According to DFT (PBEsol), AgCuTl2S4 [#121] (+1.2% equibiaxial strain in (001)) has a lowest zone-centre optic mode frequency (negative when imaginary) of 43.63 cm-1.
At the r2SCAN+D3(BJ) level, AuS2Cl [#20] shows a lowest zone-centre optic mode frequency (negative when imaginary) of 48.88 cm-1.
According to MACE-MPA-0 (machine-learned potential), η-AuSn4 [Ccce] (-0.8% biaxial strain in the (001) plane) has a lowest zone-centre optic mode frequency (negative when imaginary) of 13.71 cm-1.
At the DFT (PBEsol) level, Sr2BiSbO6 [#148] shows a lowest zone-centre optic mode frequency (negative when imaginary) of 75.49 cm-1, a direction-averaged optical dielectric constant of 5.133, a long-wavelength refractive index n∞ averaged over polarisation directions of 2.266 and a signed birefringence (nε − nω) of -0.101.
According to PET-OMAD-S (machine-learned potential), Ca2ZnAl [Cmcm] has a lowest zone-centre optic mode frequency (negative when imaginary) of 83.11 cm-1.
At the DFT (PBEsol) level, CaIn2PbBr6 [R3] shows a lowest zone-centre optic mode frequency (negative when imaginary) of 34.11 cm-1, a direction-averaged optical dielectric constant of 4.473, a long-wavelength refractive index n∞ averaged over polarisation directions of 2.115 and a signed birefringence (nε − nω) of -0.050.
According to Stillinger-Weber (force field), ordered Cd0.75Zn0.25Se [#38] has a lowest zone-centre optic mode frequency (negative when imaginary) of 73.46 cm-1.
At the PET-OMat-S (machine-learned potential) level, WPt [Pmma] shows a lowest zone-centre optic mode frequency (negative when imaginary) of 84.25 cm-1.
According to rVV10, 3R-molybdenum(IV) selenide has a lowest zone-centre optic mode frequency (negative when imaginary) of 157.9 cm-1.
According to PET-OMat-S (machine-learned potential), MgZn4SeTe4 [#160] has a lowest zone-centre optic mode frequency (negative when imaginary) of 26.30 cm-1.
At the PET-MAD-S 1.6 (machine-learned potential) level, LaYRhGe [Amm2] shows a lowest zone-centre optic mode frequency (negative when imaginary) of 49.63 cm-1.
According to GFN1-xTB (tight binding), rhombohedral Bi2Se3 [R-3m] has a lowest zone-centre optic mode frequency (negative when imaginary) of 46.33 cm-1.